| Formula | Space group | System | Method | Remark | Cleavage energy [J/m2] |
|---|---|---|---|---|---|
| ordered GaTe0.5S0.5 | P6_3mc, No. 186 | two-dimensional crystal, 2-layer slab | r2SCAN+D3(BJ) | - | 0.29 |
| ruthenium diselenide (RuSe2) | C2/m, No. 12 | two-dimensional crystal, 3-layer slab | rVV10 | - | 0.53 |
| palladium copper bromide PdCuBr6 | C2/m, No. 12 | two-dimensional crystal, 2-layer slab | rVV10 | - | 0.36 |
| nickel(IV) oxide (NiO2) | P6_3mc, No. 186 | two-dimensional crystal, 3-layer slab | PET-MAD-S 1.6+D3(BJ) (machine-learned potential) | - | 0.33 |
| SiSbTe3 | R-3 | sheet, 2 layers | rVV10 | - | 0.39 |
| Hf2SnSe6 | P-31m | sheet, 3 layers | rVV10 | - | 0.38 |
| MnTa2S6 | C2/m | sheet, 2 layers | r2SCAN+D3(BJ) | - | 0.41 |
| ScSb5Se3Te6 | Cm | sheet, 2 layers | MACE-MPA-0+D3(BJ) (machine-learned potential) | - | 0.42 |
| zirconium(IV) selenide (ZrSe2) | P6_3mc, No. 186 | two-dimensional crystal, layer count 1 | PET-OMAD-S+D3(BJ) (machine-learned potential) | - | 0.70 |
| Ag2TeCl6 | R-3, No. 148 | two-dimensional crystal, layer count 1 | PET-MAD-S 1.6+D3(BJ) (machine-learned potential) | doubtful | 0.21 |
| ordered MoSe1.5Te0.5 | P2/m, No. 10 | two-dimensional crystal, 2-layer slab | rev-vdW-DF2 | - | 0.37 |
| MgTe | R-3m | sheet, 1 layer | r2SCAN+D3(BJ) | - | 0.21 |
| Zr2Sn3S7Se3 | Cm, No. 8 | two-dimensional crystal, 2-layer slab | r2SCAN+D3(BJ) | - | 0.33 |
| nickel tin telluride Ni2SnTe2 | P6_3/mmc, No. 194 | two-dimensional crystal, 3-layer slab | LDA | - | 0.64 |
| boron monoselenide (BSe) | Fmm2, No. 42 | two-dimensional crystal, layer count 1 | LDA | - | 0.12 |
| vanadium cadmium iodide VCdI4 | C2/m, No. 12 | two-dimensional crystal, layer count 1 | HSE06+D3 | - | 0.14 |